Calculated properties

formula, space group, theory, result
MgCuAg2, No. 119, DFT (r2SCAN), Vzz at the Mg nucleus 0.13 ×10²¹ V/m²; Mg-site field-gradient asymmetry parameter 0.00; magnitude of e²qQ/h at the Mg site 0.624 MHz; highest Mg NQR frequency 0.187 MHz; Vzz at the Cu nucleus 0.99 ×10²¹ V/m²; Cu-site field-gradient asymmetry parameter 0.00
PtAu2Sn2Ge2, No. 12, DFT (r2SCAN), CIELAB lightness L* 85; colour parameter a* 1; b* value 4; CIELAB chroma C* 4
RbTaB2O6, No. 31, DFT (r2SCAN), pressure derivative of the band gap 38.6 meV/GPa; calculated band gap volume deformation potential -2.05 eV; calculated derivative of the smallest direct gap with respect to ln V -1.88 eV; bulk modulus of elasticity 53.2 GPa
Sr2Ir4GaGe3, No. 115, DFT (r2SCAN), Drude plasma energy ħΩ_p 3.90 eV; root mean square (RMS) electron velocity on the Fermi surface 5.31 ×10⁵ m/s; product of electrical resistivity ρ and carrier mean free path λ 17.7 ×10⁻¹⁶ Ω m²; minimum plasma energy ħω_p 2.72 eV; highest plasma frequency ωp in any direction 4.37 eV; resistivity scaling figure of merit ρλ for the best axis 14.2 ×10⁻¹⁶ Ω m²
CaRuSn2, Cmcm, DFT (r2SCAN), Drude plasma energy ħΩ_p 4.14 eV; root mean square (RMS) electron velocity on the Fermi surface 5.38 ×10⁵ m/s; product of electrical resistivity ρ and carrier mean free path λ 15.8 ×10⁻¹⁶ Ω m²; minimum plasma energy ħω_p 2.79 eV; highest plasma frequency ωp in any direction 4.92 eV; resistivity scaling figure of merit ρλ for the best axis 11.4 ×10⁻¹⁶ Ω m²
PdCrO4, No. 15, r2SCAN shifted to the HSE06 gap, RI (long-wavelength limit) 2.58; high-frequency dielectric constant 6.67; index of refraction n for 589 nm light 3.01; birefringence Δn at long wavelengths 0.599; Δn at 589 nm 0.929; photon energy at which the direct absorption coefficient reaches 1 μm⁻¹ 2.51 eV
Tutton salt Cs2Ni(SO4)2·6H2O, -, r2SCAN+U, average QTAIM atomic volume of Cs 36.2 Å³; average QTAIM atomic volume of Ni 9.0 Å³; average QTAIM atomic volume of H 1.7 Å³; average QTAIM atomic volume of S 3.6 Å³; average QTAIM atomic volume of O 17.5 Å³
Cr(Se2O5)(SeO4), No. 9, DFT (r2SCAN), hole effective density of states (Nv) at 300 K 3.1e+20 per cm³; valence-band separation Ev1 − Ev2 within the VBM spin channel 0.02 eV; energy distance to the opposite-spin VBM 0.47 eV
Cu2CdSnSe3S, No. 8, HSE06 + spin-orbit coupling, hole effective mass along the heaviest direction 1.1 mₑ; valence-band density-of-states effective mass 0.79 mₑ; hole effective density of states (Nv) at 300 K 1.7e+19 per cm³
KSeO3F, No. 164, r2SCAN shifted to the HSE06 gap, RI (long-wavelength limit) 1.48; high-frequency dielectric constant 2.18; index of refraction n for 589 nm light 1.49; birefringence Δn at long wavelengths 0.075; Δn at 589 nm 0.080; Abbe number Vd 54
Mo3Te4Se2, P-6m2, r2SCAN+rVV10, VB1–VB2 splitting 0.03 eV
Ta6W5Ge, No. 71, DFT (r2SCAN), Vzz at the Ge nucleus -1.67 ×10²¹ V/m²; Ge-site field-gradient asymmetry parameter 0.84; magnitude of e²qQ/h at the Ge site 7.93 MHz; highest Ge NQR frequency 1.24 MHz